{"formula": "W4SSe7", "sg": "P3m1", "case": "+2.4% biaxial strain in the (0001) plane", "xc": "GLLB-SC", "CBM effective mass [m_e]": 0.45}
{"formula": "InAl4P5", "sg": "R3m, No. 160", "xc": "SCAN", "CBM effective mass [m_e]": 0.34}
{"formula": "BiAlO3", "sg": "I4/mcm", "case": "on the lattice of InAlO3", "xc": "PBEsol", "CBM effective mass [m_e]": 0.22}
{"formula": "Zn2Sc2S5", "sg": "P-3m1, No. 164", "xc": "r²SCAN", "CBM effective mass [m_e]": 0.42}
{"formula": "Zn8S5Se3", "sg": "P3m1", "case": "-1% biaxial strain in the (0001) plane", "xc": "PBEsol", "CBM effective mass [m_e]": 0.14}
{"formula": "CdZn3O4", "sg": "Cm, No. 8", "case": "at a pressure of 4 GPa", "xc": "r²SCAN", "CBM effective mass [m_e]": 0.14}
{"formula": "MgZnSi2O6", "sg": "C2/c, No. 15", "case": "shear strain of +1.5% between the [100] and [010] directions", "xc": "PBEsol", "CBM effective mass [m_e]": 0.45}
{"formula": "FeSi-type OsSi", "xc": "PBE", "CBM effective mass [m_e]": 1.73}
{"formula": "Cu2SiO3", "sg": "Cmc21, No. 36", "xc": "PBE", "CBM effective mass [m_e]": 0.73}
{"formula": "ZrTi3O8", "sg": "P2", "case": "+1.6% uniaxial strain along [001]", "xc": "PBEsol", "CBM effective mass [m_e]": 3.40}
{"formula": "CaSnNCl", "sg": "R3m, No. 160", "xc": "PBEsol", "CBM effective mass [m_e]": 0.93}
{"formula": "Sn4Ge4Se7Te", "sg": "Pm, No. 6", "xc": "r²SCAN", "remark": "doubtful", "CBM effective mass [m_e]": 0.32}